Calculated properties

tetragonal MnYGe (space group P4/nmm, tetragonal) | MACE-MPA-0 (machine-learned potential) | bulk modulus 70 GPa
La4NiPdN4 (space group Cmmm) | PET-OMat-S (machine-learned potential) | bulk modulus 106 GPa
hexagonal PtIrMg4Si2 (space group P-6m2, hexagonal) | GGA-PBEsol | bulk modulus 113 GPa
Ti2PdS6 (space group P-1) | PET-OMAD-S+D3(BJ) (machine-learned potential) | bulk modulus 56 GPa
tetragonal Ir2TiScLa (space group I-4m2, tetragonal) | MACE-MPA-0 (machine-learned potential) | bulk modulus 111 GPa
orthorhombic ordered Hf1.5Zr0.5Ti2Al3 (space group Imm2, orthorhombic) | MACE-MPA-0 (machine-learned potential) | bulk modulus 107 GPa
SrGa2O4 (space group Fd-3m) | r2SCAN meta-GGA | bulk modulus 153 GPa
orthorhombic ordered In0.75Al0.25P0.5As0.5 (space group Fmm2, orthorhombic) | GGA-PBEsol | bulk modulus 65 GPa
cubic Sc3SiC (space group Pm-3m, cubic) | DFT-LDA | bulk modulus 121 GPa
hexagonal Ga3NiRh2Hf3 (space group P-62m, hexagonal) | GGA-PBEsol | bulk modulus 170 GPa
CsRbOsO4 (space group I-4) | MACE-MPA-0 (machine-learned potential) | bulk modulus 18 GPa
tetragonal AuNaC2 (space group P4/mmm, tetragonal) | PET-OMat-S (machine-learned potential) | bulk modulus 49 GPa
tetragonal Al2RhIr3W2 (space group I4mm, tetragonal) | r2SCAN meta-GGA | bulk modulus 291 GPa
monoclinic Ag3Sr2BaO6 (space group C2/m, monoclinic) | r2SCAN meta-GGA | bulk modulus 101 GPa
hexagonal Ti3Zr3SiAs2 (space group P-62m, hexagonal) | MACE-MPA-0 (machine-learned potential) | bulk modulus 147 GPa
Hf2TaSi2 (space group P4/mbm) | GGA-PBEsol | bulk modulus 175 GPa
tetragonal ZrScMg (space group P4/nmm, tetragonal) | PET-OMat-S (machine-learned potential) | bulk modulus 54 GPa
rhombohedral Sn2AlNaO6 (space group R3, rhombohedral) | SevenNet-0 (machine-learned potential) | bulk modulus 142 GPa
Mn2CoNi12 (space group C2/m) | MEAM (force field) | bulk modulus 182 GPa
tetragonal Al2Cu2Ca (space group P4/nmm, tetragonal) | PET-OMAD-S (machine-learned potential) | bulk modulus 72 GPa
monoclinic cesium tetrafluoroarsenate(III) (space group C2, monoclinic) | PET-MAD-S 1.6 (machine-learned potential) | bulk modulus 18 GPa
tetragonal In3Ti2 (space group P4/m, tetragonal) | PET-OMat-S (machine-learned potential) | bulk modulus 84 GPa
monoclinic Cu4Ru2La3 (space group C2/m, monoclinic) | GGA-PBEsol | bulk modulus 88 GPa
monoclinic Al2Ga2B2As5P (space group C2, monoclinic) | PET-OMAD-S (machine-learned potential) | bulk modulus 85 GPa
SrPtIn (space group P-62m) | GGA-PBEsol | bulk modulus 73 GPa
rhombohedral GeSbSe3 (space group R-3, rhombohedral) | PET-OMat-S+D3(BJ) (machine-learned potential) | bulk modulus 30 GPa
rhombohedral Zr2BiLiO6 (space group R3, rhombohedral) | MACE-MPA-0 (machine-learned potential) | bulk modulus 82 GPa
monoclinic NiZn2Ba3O6 (space group C2, monoclinic) | PET-OMat-S+D3(BJ) (machine-learned potential) | bulk modulus 87 GPa
orthorhombic Zr3Cd (space group Fmmm, orthorhombic) | GGA-PBEsol | bulk modulus 102 GPa
tetragonal CuZrGe (space group P4/nmm, tetragonal) | GGA-PBEsol | bulk modulus 149 GPa
monoclinic ordered Hf0.5Zr0.5Cl2Br2 (space group P2, monoclinic) | rev-vdW-DF2 | bulk modulus 13 GPa
tetragonal AlRbF2Cl2 (space group P4/mmm, tetragonal) | DFT-LDA | bulk modulus 61 GPa